Calculated properties

We ran r²SCAN with semicore states on an O atom (bonded to 2 Ga and 1 Zn at 1.81 to 1.97 Å) in gallium zinc oxide (amorphous, 1 Ga per 1 Zn) (melt-quench model no. 5, without defects) (remark: such values missed their lab check; a learned potential made the glass) and found that its quadrupole coupling C_Q of ¹⁷O is 3.99 MHz.
We ran DD-PBE0 on HSE06 geometries on F on O's site next to Y on Ti's site in anatase TiO2 (space group I41/amd) (charge +1, spin 1/2, about C2v symmetry, nucleus: O with 3 Ti at 1.92 to 1.99 Å, 2.69 Å from the atom with the most spin, mean of 4 alike) (remark: a lower, rearranged state exists; the sign means little, as η is near 1) and found that its quadrupole coupling eQVzz/h of ¹⁷O is 1.13 MHz.
When the second intermediate state on the reaction path for Sn–O bond rupture by HF in water-solvated Sn(OH)3-OSn(OH)3 (cluster model for SnO2) (6 further explicit waters, etchant at 1 mol/L, a path on which the metal first binds the new group; at this point: with the bond whole and a new group other than water on the metal) is calculated with B3LYP-D4/C-PCM, the Sn-O distance (bond to the leaving group) is 2.516 Å, the Sn-F distance (new bond) is 2.007 Å and the angle between the new bond and the bond to the leaving group is 177 degrees.
We ran harmonic transition-state theory on r²SCAN+rVV10//rev-vdW-DF2 on *CH3CH2OH → *CH2CH2OH + *H on C2H5*-precovered Ru(0001), 4.9 C2H5* nm⁻² (surface cell area 1.02 nm²) (remark: the same calculation in rev-vdW-DF2 missed its lab check on clean surfaces' barriers; the layer has a lower arrangement that the search missed; the search may have missed a lower arrangement of the layer) and found that its log10 of the forward rate constant in s⁻¹ (200 °C) is 3.9, its log10 of the forward rate constant in s⁻¹ (300 °C) is 5.3, its log10 of the forward rate constant in s⁻¹ (400 °C) is 6.3, its log10 of the backward rate constant in s⁻¹ (300 °C, per site at unit coverages) is 6.3 and its log10 of the reaction probability per collision from the gas (300 °C, if the layer doesn't block it) is -5.2.
When Fe in an interstitial position (Fe_{i}) in orthorhombic Hf1 O2 (space group Pca2_1) is calculated with DFT-r2SCAN, the distance from the Fe atom to its nearest neighbour, O (charge -2) is 1.89 Å.
When an O atom (neighbours Zn at 1.96 Å (which has 4 O), In at 2.11 Å (5 O), In at 2.20 Å (4 O), In at 2.27 Å (6 O); 2.42 Å from the defect) at an O vacancy with one H 2.6 Å away (charge 0; as H on metal; the missing O was bonded to 3 In; the metals nearest to the vacant site are In at 2.0 Å, In at 2.1 Å, In at 2.3 Å, Zn at 3.3 Å and Zn at 3.3 Å) in amorphous In-Zn oxide (In:Zn = 5:1) is calculated with DFT-r2SCAN (remark: a learned potential made the glass; it may ionize in a larger cell; this form is never the stable one in HSE06), the net s spin on the atom (in its PAW sphere) is 0.010 electrons and the net p spin on the atom (in its PAW sphere) is 0.065 electrons.
When single-layer GaSe-structured AlSe atop a polar single layer of α-In2Se3-structured Ga2Se3 (polarization away from AlSe (GaSe prototype), AlSe on the sixfold surface of the polar layer, 1×1 on 1×1 supercells, polar layer strained to fit) is calculated with optB86b-vdW (remark: not checked against measurements), the valence band maximum relative to the vacuum above is -5.858 eV and the conduction band minimum relative to the vacuum above is -4.883 eV.
When gaseous MoO2(NH2) (name: amidodioxomolybdenum) is calculated with binary-encounter-Bethe (BEB) theory on G0W0 levels//ωB97X-D3(BJ) (remark: not checked against measurements), the total electron-impact ionization cross section at 10 eV is 0.0768 Å², the total electron-impact ionization cross section at 12 eV is 0.345 Å², the total electron-impact ionization cross section at 15 eV is 1.45 Å², the total electron-impact ionization cross section at 20 eV is 3.69 Å², the total electron-impact ionization cross section at 30 eV is 6.81 Å² and the total electron-impact ionization cross section at 50 eV is 9.61 Å².